DFT results

NiCoSb (#129), 121Sb Mössbauer spectrum
functional: DFT-r2SCAN
Sb Mössbauer isomer shift with respect to InSb: 1.28 mm/s
antimony nuclear quadrupole coupling e²Qq: 3.50 mm/s
electric field gradient (EFG) V$_{zz}$ at antimony nuclei: -7.97 ×10²¹ V/m²
η of the EFG at Sb: 0.42

GaCaSb (#62), 121Sb Mössbauer spectrum
functional: r2SCAN+rVV10
Sb Mössbauer isomer shift with respect to InSb: 0.89 mm/s
antimony nuclear quadrupole coupling e²Qq: 8.23 mm/s
electric field gradient (EFG) V$_{zz}$ at antimony nuclei: -18.8 ×10²¹ V/m²
η of the EFG at Sb: 0.29

MgCaBaSbP (#36), 121Sb Mössbauer spectrum
functional: r2SCAN+rVV10
Sb Mössbauer isomer shift with respect to InSb: 1.51 mm/s
antimony nuclear quadrupole coupling e²Qq: 4.29 mm/s
electric field gradient (EFG) V$_{zz}$ at antimony nuclei: -9.79 ×10²¹ V/m²
η of the EFG at Sb: 0.42

Al$_2$BiSbO$_8$ (#65), 121Sb Mössbauer spectrum
functional: DFT-r2SCAN
Sb Mössbauer isomer shift with respect to InSb: 8.45 mm/s
antimony nuclear quadrupole coupling e²Qq: 3.40 mm/s
electric field gradient (EFG) V$_{zz}$ at antimony nuclei: -7.75 ×10²¹ V/m²
η of the EFG at Sb: 0.46

PdOsTi$_2$Sb$_2$ (#122), 121Sb Mössbauer spectrum
functional: DFT-r2SCAN
Sb Mössbauer isomer shift with respect to InSb: 2.66 mm/s
antimony nuclear quadrupole coupling e²Qq: 1.26 mm/s
electric field gradient (EFG) V$_{zz}$ at antimony nuclei: -2.87 ×10²¹ V/m²
η of the EFG at Sb: 0.96

NaSbCl2F4 (P42/m), 121Sb Mössbauer spectrum
functional: DFT-r2SCAN
Sb Mössbauer isomer shift with respect to InSb: 8.06 mm/s
antimony nuclear quadrupole coupling e²Qq: 3.09 mm/s
electric field gradient (EFG) V$_{zz}$ at antimony nuclei: -7.06 ×10²¹ V/m²
η of the EFG at Sb: 0.12

YGeSbO$_5$ (#61), 121Sb Mössbauer spectrum
functional: DFT-r2SCAN
Sb Mössbauer isomer shift with respect to InSb: -5.48 mm/s
antimony nuclear quadrupole coupling e²Qq: 14.92 mm/s
electric field gradient (EFG) V$_{zz}$ at antimony nuclei: -34.0 ×10²¹ V/m²
η of the EFG at Sb: 0.04

Cs$_8$Sb$_2$Po (#71), 121Sb Mössbauer spectrum
functional: r2SCAN+rVV10
Sb Mössbauer isomer shift with respect to InSb: 0.79 mm/s
antimony nuclear quadrupole coupling e²Qq: 2.36 mm/s
electric field gradient (EFG) V$_{zz}$ at antimony nuclei: -5.38 ×10²¹ V/m²
η of the EFG at Sb: 0.07

PaK$_2$SbO$_6$ (#123), 121Sb Mössbauer spectrum
functional: DFT-r2SCAN
Sb Mössbauer isomer shift with respect to InSb: 7.73 mm/s
antimony nuclear quadrupole coupling e²Qq: -5.69 mm/s
electric field gradient (EFG) V$_{zz}$ at antimony nuclei: 13.0 ×10²¹ V/m²
η of the EFG at Sb: 0.00

Zr2SbSe6 (C2/m), 121Sb Mössbauer spectrum
functional: r2SCAN+rVV10
Sb Mössbauer isomer shift with respect to InSb: -3.24 mm/s
antimony nuclear quadrupole coupling e²Qq: -2.35 mm/s
electric field gradient (EFG) V$_{zz}$ at antimony nuclei: 5.35 ×10²¹ V/m²
η of the EFG at Sb: 0.12

TlSbSeS (#2), 121Sb Mössbauer spectrum
functional: r2SCAN+rVV10
Sb Mössbauer isomer shift with respect to InSb: -4.12 mm/s
antimony nuclear quadrupole coupling e²Qq: 10.20 mm/s
electric field gradient (EFG) V$_{zz}$ at antimony nuclei: -23.3 ×10²¹ V/m²
η of the EFG at Sb: 0.53

LaK$_2$SbTe$_4$ (#10), 121Sb Mössbauer spectrum
functional: r2SCAN+rVV10
Sb Mössbauer isomer shift with respect to InSb: -7.21 mm/s
antimony nuclear quadrupole coupling e²Qq: 1.12 mm/s
electric field gradient (EFG) V$_{zz}$ at antimony nuclei: 2.56 ×10²¹ V/m²
η of the EFG at Sb: 0.98